Calculated properties

[PBEsol ΔSCF on r2SCAN+rVV10 geometries] bare RuAl(110), surface Ru atom (bonded to H, 6 Al and 4 Ru; 0.1 Å above the adsorbate-free surface's top heavy atom; one of 2 alike) beside reacted BuSH (split into C4H9S (on Ru) and H (on Ru)), coverage 1.00 per nm² (remark: its lab check passed, but had no case like this; other products may be lower): ruthenium 3d5/2 core-electron binding energy shift (ΔCEBE) from the same level in the substrate = -0.07 eV